DFT results

Formula  System  Functional  Remark  Result
amorphous Si3N4 with 4.3 NH2 and 4.3 NH per nm²  reaction N-H* + HfCpCl3 → N-HfCl3* + CpH (HfCpCl3 = trichloro(cyclopentadienyl)hafnium), 1.16 nm² cell, gas at 10 Pa  transition-state theory on r2SCAN+rVV10  this method missed its lab check on sticking probabilities; its edge-sharing tetrahedra may be unusually reactive; one patch of a glass that a learned potential made; the slab has a lower form; with estimated vibrations  log10 of the net rate per site in s⁻¹ at 150 °C, for this reaction in the absence of competing ones -7.7; log10 of the net rate per site in s⁻¹ at 250 °C, for this reaction in the absence of competing ones -6.5; log10 of the net rate per site in s⁻¹ at 350 °C, for this reaction in the absence of competing ones -6.0; log10 of the net rate per site in s⁻¹ at 450 °C, for this reaction in the absence of competing ones -5.7
Ru(0001), with a full layer of H in fcc hollows  reaction MoCl5 → MoCl4* + Cl*, 1.01 nm² cell, gas at 10 Pa  transition-state theory on rev-vdW-DF2//r2SCAN+rVV10  this method missed its lab check on sticking probabilities; another reaction may be faster; crowded by its periodic images; the adsorbed molecule is an ion; the product can fall back, so it assumes a further step that takes 1 s  log10 of the net rate per site in s⁻¹ at 150 °C, for this reaction in the absence of competing ones -5.9; log10 of the net rate per site in s⁻¹ at 250 °C, for this reaction in the absence of competing ones -7.2; log10 of the net rate per site in s⁻¹ at 350 °C, for this reaction in the absence of competing ones -8.1; log10 of the net rate per site in s⁻¹ at 450 °C, for this reaction in the absence of competing ones -8.7
amorphous SiO2 surface bearing 4.1 OH groups per nm²  reaction [C2H3O2]* + HfCp2Me2 → Me* + [C2H3O2]Hf(C5H5)2Me (HfCp2Me2 = bis(cyclopentadienyl)dimethylhafnium) at a full inhibitor layer of acetic acid (bound by AcOH + OH* → C2H3O2* + H2O; 3.4 per nm²), 1.45 nm² slab cell, gas phase at 10 Pa  transition-state theory on r2SCAN+rVV10  not checked against measurements; a higher saddle may lie on the way; an unconfirmed saddle; one patch of a glass that a learned potential made; the separated products may be too high; the slab has a lower form; with estimated vibrations  log10 of the net rate per site in s⁻¹ at 150 °C, for this reaction in the absence of competing ones -6.7; log10 of the net rate per site in s⁻¹ at 250 °C, for this reaction in the absence of competing ones -5.8; log10 of the net rate per site in s⁻¹ at 350 °C, for this reaction in the absence of competing ones -5.2
clean Cu(111)  reaction AlMe2(OiPr) → AlMe(OiPr)* + Me* (AlMe2(OiPr) = isopropoxodimethylaluminium) at a full inhibitor layer of acetylacetone (enol) (bound by Hacac → C5H7O2* + ½ H2; 2.7 per nm²), 1.48 nm² slab cell, gas phase at 10 Pa  transition-state theory on r2SCAN+rVV10  not checked against measurements; from a constrained structure, not a true saddle; the inhibitors move aside, over an unknown barrier; the product can fall back, so it assumes a further step that takes 1 s; the top may be a constrained point on the way into the layer; with estimated vibrations  log10 of the net rate per site in s⁻¹ at 150 °C, for this reaction in the absence of competing ones -2.1; log10 of the net rate per site in s⁻¹ at 250 °C, for this reaction in the absence of competing ones -0.8; log10 of the net rate per site in s⁻¹ at 350 °C, for this reaction in the absence of competing ones -2.7
clean Mo(110)  reaction MeSH → CH3S* + H* (MeSH = methanethiol), 1.12 nm² slab cell, gas phase at 10 Pa  transition-state theory on rev-vdW-DF2//r2SCAN+rVV10  this method missed its lab check on sticking probabilities; an upper limit; no saddle was found  log10 of the net rate per site in s⁻¹ at 150 °C, for this reaction in the absence of competing ones 4.6; log10 of the net rate per site in s⁻¹ at 250 °C, for this reaction in the absence of competing ones 4.5; log10 of the net rate per site in s⁻¹ at 350 °C, for this reaction in the absence of competing ones 4.5; log10 of the net rate per site in s⁻¹ at 450 °C, for this reaction in the absence of competing ones 4.5
amorphous TiO2 surface bearing 4.1 OH groups per nm²  reaction O-H* + Ru(C6H6)(chd) → O-Ru(chd)(C6H6·H)* (Ru(C6H6)(chd) = (benzene)(1,3-cyclohexadiene)ruthenium), 1.46 nm² slab cell, gas phase at 10 Pa  transition-state theory on HSE06-D3(BJ)//r2SCAN+rVV10  r2SCAN+rVV10 missed its lab check on sticking probabilities; a lower path may exist; one patch of a glass that a learned potential made; the product can fall back, so it assumes a further step that takes 1 s; with estimated vibrations  log10 of the net rate per site in s⁻¹ at 150 °C, for this reaction in the absence of competing ones -6.0; log10 of the net rate per site in s⁻¹ at 250 °C, for this reaction in the absence of competing ones -7.3; log10 of the net rate per site in s⁻¹ at 350 °C, for this reaction in the absence of competing ones -8.6; log10 of the net rate per site in s⁻¹ at 450 °C, for this reaction in the absence of competing ones -9.6
Co native oxide surface model: wurtzite CoO(0001), 5.7 OH/nm², all bridging  reaction RuCp2 → Ru(C5H5)* + C5H5* (RuCp2 = bis(cyclopentadienyl)ruthenium), 1.40 nm² slab cell, gas phase at 10 Pa  transition-state theory on optB88-vdW//r2SCAN+rVV10  r2SCAN+rVV10 missed its lab check on sticking probabilities; a lower path may exist; the product can fall back, so it assumes a further step that takes 1 s; the saddle covers only part of the step; this method nearly closes the oxide's gap; with estimated vibrations  log10 of the net rate per site in s⁻¹ at 150 °C, for this reaction in the absence of competing ones -17.9; log10 of the net rate per site in s⁻¹ at 250 °C, for this reaction in the absence of competing ones -17.0; log10 of the net rate per site in s⁻¹ at 350 °C, for this reaction in the absence of competing ones -16.4; log10 of the net rate per site in s⁻¹ at 450 °C, for this reaction in the absence of competing ones -15.9
bare W(110)  reaction HfCp2Cl2 → HfC10H8Cl* + H* + H* + Cl* (in which further bonds part too; HfCp2Cl2 = dichlorobis(cyclopentadienyl)hafnium), 1.13 nm² cell, gas at 10 Pa  transition-state theory on rev-vdW-DF2//r2SCAN+rVV10  this method missed its lab check on sticking probabilities; other bonds change too; the adsorbed molecule has a nearly broken bond; the saddle covers only part of the step; the saddle may be that of another motion; with estimated vibrations  log10 of the net rate per site in s⁻¹ at 150 °C, for this reaction in the absence of competing ones 4.1; log10 of the net rate per site in s⁻¹ at 250 °C, for this reaction in the absence of competing ones 4.1; log10 of the net rate per site in s⁻¹ at 350 °C, for this reaction in the absence of competing ones 4.0; log10 of the net rate per site in s⁻¹ at 450 °C, for this reaction in the absence of competing ones 4.0
clean Pt(111)  reaction [C5H7O2]* + Ru(tmm)(CO)3 → [C5H7O2]Ru(tmm)(CO)2* + CO (Ru(tmm)(CO)3 = tricarbonyl(trimethylenemethane)ruthenium) at a full inhibitor layer of acetylacetone (enol) (bound by Hacac → C5H7O2* + ½ H2; 2.4 per nm²), 1.67 nm² slab cell, gas phase at 10 Pa  transition-state theory on optB88-vdW//r2SCAN+rVV10  not checked against measurements; an unconfirmed saddle; with estimated vibrations  log10 of the net rate per site in s⁻¹ at 150 °C, for this reaction in the absence of competing ones -13.8; log10 of the net rate per site in s⁻¹ at 250 °C, for this reaction in the absence of competing ones -11.5; log10 of the net rate per site in s⁻¹ at 350 °C, for this reaction in the absence of competing ones -9.9
clean TiN(100)  reaction Mo(MeCp)(CO)2(NO) → O* + C8H7MoNO2* (Mo(MeCp)(CO)2(NO) = dicarbonyl(methylcyclopentadienyl)(nitrosyl)molybdenum) at a full inhibitor layer of bis(dimethylamino)dimethylsilane (bound by SiMe2(NMe2)2 → SiC4H12N* + C2H6N*; 1.1 per nm²), less one molecule per cell,, 1.78 nm² slab cell, gas phase at 10 Pa  transition-state theory on optB88-vdW//r2SCAN+rVV10  not checked against measurements; an unconfirmed saddle; its electronic state is in doubt; with estimated vibrations  log10 of the net rate per site in s⁻¹ at 150 °C, for this reaction in the absence of competing ones 4.2; log10 of the net rate per site in s⁻¹ at 250 °C, for this reaction in the absence of competing ones 4.1; log10 of the net rate per site in s⁻¹ at 350 °C, for this reaction in the absence of competing ones 3.9
amorphous Al2O3 surface bearing 7.2 OH groups per nm²  reaction GeH4 → GeH3* + H*, 1.11 nm² slab cell, gas phase at 10 Pa  transition-state theory on r2SCAN+rVV10  this method missed its lab check on sticking probabilities; includes a surface proton's move; one patch of a glass that a learned potential made; the product can fall back, so it assumes a further step that takes 1 s; the slab has a lower form; with estimated vibrations  log10 of the net rate per site in s⁻¹ at 150 °C, for this reaction in the absence of competing ones -21.0; log10 of the net rate per site in s⁻¹ at 250 °C, for this reaction in the absence of competing ones -19.2; log10 of the net rate per site in s⁻¹ at 350 °C, for this reaction in the absence of competing ones -18.0; log10 of the net rate per site in s⁻¹ at 450 °C, for this reaction in the absence of competing ones -17.1
amorphous Ta2O5 with 4.7 OH per nm²  reaction [C2H5O]* + MoCl5 → Cl* + [C2H5O]MoCl4 at a full inhibitor layer of ethanol (bound by EtOH + OH* → C2H5O* + H2O; 4.7 per nm²), 1.27 nm² cell, gas at 10 Pa  transition-state theory on rev-vdW-DF2//r2SCAN+rVV10  not checked against measurements; a higher saddle may lie on the way; from a constrained structure, not a true saddle; in the adsorbed product the ligand only bridges to the surface; one patch of a glass that a learned potential made; the products lie above the transition state; the slab has a lower form; the top may be a constrained point on the way into the layer; with estimated vibrations  log10 of the net rate per site in s⁻¹ at 250 °C, for this reaction in the absence of competing ones 0.6; log10 of the net rate per site in s⁻¹ at 400 °C, for this reaction in the absence of competing ones 0.3; log10 of the net rate per site in s⁻¹ at 550 °C, for this reaction in the absence of competing ones 0.2
amorphous HfO2 surface bearing 6.7 OH groups per nm²  reaction O-H* + Ru(tmm)(CO)3 → O-Ru(CO)3(tmm·H)* (Ru(tmm)(CO)3 = tricarbonyl(trimethylenemethane)ruthenium) at a full inhibitor layer of trimethoxy(propyl)silane (bound by Si(nPr)(OMe)3 + H* → SiC5H13O2* + CH4O; 2.5 per nm²), less one molecule per cell,, 1.19 nm² slab cell, gas phase at 10 Pa  transition-state theory on r2SCAN+rVV10  not checked against measurements; one patch of a glass that a learned potential made; other bonds change too; with estimated vibrations  log10 of the net rate per site in s⁻¹ at 150 °C, for this reaction in the absence of competing ones -10.7; log10 of the net rate per site in s⁻¹ at 250 °C, for this reaction in the absence of competing ones -9.0; log10 of the net rate per site in s⁻¹ at 350 °C, for this reaction in the absence of competing ones -8.2
hydroxylated m-ZrO2(-111) with 4.5 bridging OH/nm²  reaction O-H* + MoO2Cl2 → O-MoO2Cl* + HCl at a full inhibitor layer of acetylacetone (enol) (bound by Hacac + OH* → C5H7O2* + H2O; 3.0 per nm²), less one molecule per cell,, 1.33 nm² slab cell, gas phase at 10 Pa  transition-state theory on HSE06-D3(BJ)//r2SCAN+rVV10  not checked against measurements; from a constrained structure, not a true saddle; the reference layer relaxed to a lower form; with estimated vibrations  log10 of the net rate per site in s⁻¹ at 250 °C, for this reaction in the absence of competing ones 4.2; log10 of the net rate per site in s⁻¹ at 400 °C, for this reaction in the absence of competing ones 4.2; log10 of the net rate per site in s⁻¹ at 550 °C, for this reaction in the absence of competing ones 4.1